First-principles data

| Crystal | Symmetry | Case | Functional | Computed band-gap energy [eV] | measured |
|---|---|---|---|---|---|
| Cu | Fm-3m | at 8 GPa | PBE | 0.0 | Cu (Fm-3m) at ambient pressure: band gap = 0 eV (a metal, no gap) |
| LaOF | R-3m | with the lattice vectors of YOF | HSE06@PBE | 6.4 | - |
| B1 CaS | - | under 2 GPa pressure | HSE06@PBE | 3.4 | CaS (Fm-3m) at ambient pressure: band gap = 4.4 eV (indirect) |
| ordered Ga0.5Al0.5N | R-3m | - | LDA | 2.2 | - |